First-principles data

formula	case	functional	E_vac − EF [eV]
Ni₃Rh	slab model of the (100) surface, about 8 Å thick ({0001} on the underlying hexagonal axes), with Co for the outermost Ni	HSE06	4.6